DFT results

## VGeO4 (Cmmm), (010) surface, 12.9 Å film
PBEsol results
net spin moment: 0.2 Bohr magnetons per atom

## RuOsB4 (Pmm2), (110) surface, 9.7 Å slab
r²SCAN results
DOS near EF (about ±0.2 eV): 0.299 states/eV per atom

## Ba2HF3 (R3m)
PBEsol results
G_Hill: 24.55 GPa
polycrystalline Young's modulus (Hill): 63.77 GPa
elastic stiffness constant C11: 86.45 GPa
elastic stiffness constant C12: 36.65 GPa
elastic stiffness constant C13: 35.68 GPa

## GaIn2As3 (I-4m2), (100) surface, 8.4 Å slab
SCAN results
EA: 4.0 eV